DFT results

Cu2HgGeS2Te2 (space group Fmm2, no. 42), +0.8% biaxial strain in the (010) plane by r2SCAN meta-GGA → min. optical phonon freq. at Γ (imag. as negative) 13.05 cm^-1
ZrTiPt2Si2 (space group P-4m2), -3% biaxial strain in the (001) plane by DFT (PBEsol) → average volume per atom 17.2 Å³ per atom